At the HSE06 level, a pair made of a strontium-for-hafnium substitution and hydrogen at an interstitial site in ordered Hf0.5Zr0.5O2 in Pc, monoclinic (polar orthorhombic phase, Hf and Zr in alternate (001) planes, charge 0, spin 1/2, about C1 symmetry, nucleus: Sr with 8 O at 2.30 to 3.03 Å and 1 H at 2.81 Å, part of the defect, 2.32 Å from the atom with the most spin) (remark: this charge is never the stable one; the isotropic part lacks core polarization) shows a smallest-magnitude principal value of the ⁸⁷Sr hyperfine tensor of -12.9 MHz, an intermediate-magnitude principal value of the ⁸⁷Sr hyperfine tensor of -12.9 MHz and a ⁸⁷Sr principal hyperfine coupling constant of largest magnitude of -34.4 MHz. According to HSE06, a pair made of a tin-for-hafnium substitution and a strontium-for-hafnium substitution in monoclinic HfO2 (charge -1, spin 1/2, about C1 symmetry, nucleus: Sr with 7 O at 2.27 to 2.52 Å, part of the defect, 4.45 Å from the atom with the most spin) (remark: this charge is never the stable one; the isotropic part lacks core polarization) has a smallest-magnitude principal value of the ⁸⁷Sr hyperfine tensor of -8.24 MHz, an intermediate-magnitude principal value of the ⁸⁷Sr hyperfine tensor of -8.26 MHz and a ⁸⁷Sr principal hyperfine coupling constant of largest magnitude of -18.7 MHz.